Computed values

initially bare Ge(100), with buckled dimers (p(2×2)), after adsorbing 18.8 O per nm², 1.28 nm² cell by RPBE//r²SCAN+rVV10 (remark: a rebuilt layer, which a real surface needn't reach; r2SCAN+rVV10 missed its lab check on level shifts) → change in the vacuum level from the unmodified surface, with potentials aligned deep in the slab 0.98 eV
H-terminated Si(111) (one H per top Si atom) with 2.6 HCl per nm² adsorbed, 1.15 nm² cell by rev-vdW-DF2//r²SCAN+rVV10 (remark: a rebuilt layer, which a real surface needn't reach; r2SCAN+rVV10 missed its lab check on level shifts) → change in the vacuum level from the unmodified surface, with potentials aligned deep in the slab 0.37 eV
bixbyite In<sub>2</sub>O<sub>3</sub>(111) with 3.4 bridging OH nm⁻², after Cl substitution of 0.6 OH nm⁻², 1.78 nm² cell by r²SCAN+rVV10 → change in the vacuum level from the unmodified surface, with potentials aligned deep in the slab 0.36 eV
initially bare amorphous Al2O3, after adsorbing 5.4 HCl per nm², 1.11 nm² cell by HSE06//r²SCAN+rVV10 (remark: a rebuilt layer, which a real surface needn't reach; one patch of a glass that a learned potential made) → change in the vacuum level from the unmodified surface, with potentials aligned deep in the slab 1.38 eV
wurtzite ZnO(0001), hydroxylated (5.6 bridging OH nm⁻²), after HCl uptake of 1.8 nm⁻², 1.08 nm² cell by rev-vdW-DF2//r²SCAN+rVV10 (remark: a rebuilt layer, which a real surface needn't reach; the polar slab has an unscreened field) → change in the vacuum level from the unmodified surface, with potentials aligned deep in the slab 1.37 eV
initially bare Si0.5Ge0.5(100), with buckled dimers (p(2×2)), after adsorbing 1.6 HF per nm², 1.23 nm² cell by rev-vdW-DF2//r²SCAN+rVV10 (remark: one random arrangement of the alloy; r2SCAN+rVV10 missed its lab check on level shifts) → change in the vacuum level from the unmodified surface, with potentials aligned deep in the slab 0.38 eV
AlN(10-10) slab with 6.5 HBr per nm² adsorbed on its originally bare surface, 0.93 nm² cell by HSE06//r²SCAN+rVV10 → change in the vacuum level from the unmodified surface, with potentials aligned deep in the slab 2.23 eV
initially clean anatase TiO<sub>2</sub>(101) after adsorption of 7.8 HF/nm², 1.16 nm² cell by rev-vdW-DF2//r²SCAN+rVV10 (remark: a rebuilt layer, which a real surface needn't reach) → change in the vacuum level from the unmodified surface, with potentials aligned deep in the slab 0.32 eV